Calculated properties

Formula, Space group, Method, Heat of formation [eV/atom]
Lu₄Ni₃Si₃I, "P6̄m2, no. 187", DFT (r2SCAN), -0.89